DFT results

Q: What does r²SCAN give for In2Sb2Se3Te3 in Imm2 (-1% uniaxial strain along [001])?
A: The longest Te–neighbour distance in the first coordination sphere is 3.302 Å and the ⟨ε⊥⟩ is 0.316 %.

Task: estimate the PBE+D3(BJ) result for BiSb5Te9 in Cm (biaxially strained by -1.2% in the (001) plane).
Answer: longest Te–neighbour distance in the first coordination sphere 3.200 Å and out-of-plane strain normal to (001) 1.343 %

Task: estimate the PBE+D3(BJ) result for TiMoTe4 in P2_1/m (biaxially strained by +3% in the (001) plane).
Answer: longest Te–neighbour distance in the first coordination sphere 2.861 Å and out-of-plane strain normal to (001) -2.293 %

Q: What does GGA-PBE give for Rb2Pd3Te4 in Fddd (+3% uniaxial strain along [100])?
A: The longest Te–neighbour distance in the first coordination sphere is 2.660 Å and the ⟨ε⊥⟩ is -1.171 %.

Q: What does GGA-PBEsol give for BaTeSe in Fmmm (-0.5% biaxial strain in the (010) plane)?
A: The longest Te–neighbour distance in the first coordination sphere is 2.754 Å and the out-of-plane strain normal to (010) is 0.204 %.

Q: What does GGA-PBE give for ordered Cd0.5Hg0.5Se0.5Te0.5 in Pmm2 (biaxially strained by -2% in the (001) plane)?
A: The longest Te–neighbour distance in the first coordination sphere is 2.836 Å and the out-of-plane strain normal to (001) is 2.691 %.

Task: estimate the r²SCAN result for ordered Sn0.2Ge0.8Se0.2Te0.8 in Cm (biaxially strained by +1% in the (010) plane).
Answer: longest Te–neighbour distance in the first coordination sphere 3.409 Å and out-of-plane strain normal to (010) -0.475 %

Q: What does GGA-PBE give for ordered Cd1.5Zn1.5CTe in Cmm2 (biaxially strained by +3.6% in the (001) plane)?
A: The longest Te–neighbour distance in the first coordination sphere is 2.927 Å and the out-of-plane strain normal to (001) is -3.310 %.